{"compound": "Na2K2HCl3", "space_group": "I4/mmm, No. 139", "method": "PBEsol", "volume [Å³ per atom]": 25}
{"compound": "gallium phosphide GaP", "system": "film with its surfaces parallel to the (110) planes, ≈10-Å-thick layer", "method": "HSE06@PBE", "computed band gap [eV]": 1.6}